Rh4ZnGe2 (space group P4/mmm) by r²SCAN → DOS at E_F 0.32 per eV per atom
Ca7Al3N2 (space group Cmmm) by r²SCAN → DOS at E_F 0.46 per eV per atom
RhPt14Sb (space group Cmmm) by r²SCAN → DOS at E_F 1.05 per eV per atom
Ni9PdSb2 (space group P4/mmm) by r²SCAN → DOS at E_F 0.79 per eV per atom
TiWMn (space group Cmcm) by r²SCAN → DOS at E_F 0.39 per eV per atom
Sc6Co5Al (space group Immm) by r²SCAN → DOS at E_F 0.56 per eV per atom
CoNi5Ir2 (space group Pbam) by r²SCAN → DOS at E_F 1.00 per eV per atom
LaNiAu (space group C2/m) by r²SCAN → DOS at E_F 0.65 per eV per atom